DFT results

formula, space group, system, functional, remark, maximum host-atom displacement [Å]
Ti, Fm-3m, "neutral N interstitial, 27-atom cell", DFT-PBEsol, -, 0.046
tungsten iridium oxide WIr3O8, #65, "neutral H at an interstitial site (H_i), 24 atoms/cell", DFT-PBE, -, 0.302
ordered Hf0.5Ti0.5S2, #164, "neutral interstitial Hf (Hf_i), 24 atoms/cell", PBE+D3(BJ), -, 0.155
ordered TiS0.5Se1.5, #156, "neutral H at an interstitial site (H_i), 24 atoms/cell", PBE+D3(BJ), -, 0.070
indium yttrium aluminum nitride InYAl2N4, #156, "neutral interstitial Al (Al_i), 32 atoms/cell", DFT-PBE, -, 0.235
rhombohedral Sb, R-3m, "neutral N interstitial, 32-atom cell", DFT-PBEsol, -, 0.804
scandium niobium carbide ScNbC2, #166, "neutral O at an interstitial site (O_i), 28 atoms/cell", DFT-PBEsol, -, 0.139
ordered Zr0.5Ti0.5PdSi2, #6, "neutral interstitial Pd (Pd_i), 32 atoms/cell", DFT-PBEsol, "doubtful: the cell, or its vacuum, may be too small for this result", 1.714
Te-I, -, "neutral O at an interstitial site (O_i), 27 atoms/cell", PBE+D3(BJ), -, 0.415
barium titanium platinum oxide Ba4Ti2PtO10, #64, "neutral Li at an interstitial site (Li_i), 34 atoms/cell", DFT-PBE, -, 0.551
Al6N5P, P3m1, "neutral Li interstitial, 36-atom cell", DFT-PBEsol, -, 0.100
ordered BaZr0.5Ti0.5O3, #38, "neutral O vacancy (V_O) (next to 1 Ti), 30 atoms/cell", DFT-PBEsol, -, 0.357
CGeSiSn, #160, "neutral interstitial Ge (Ge_i), 28 atoms/cell", DFT-PBEsol, -, 0.850
Li2Si2O5, Ccc2, "neutral O vacancy (3-fold site), 36-atom cell", DFT-PBEsol, -, 0.376
AlB2-type B2Zr, #191, "neutral N at an interstitial site (N_i), 24 atoms/cell", DFT-r2SCAN, -, 0.430
SnGe13Si2, P3m1, "neutral H interstitial, 64-atom cell", DFT-PBE, -, 0.586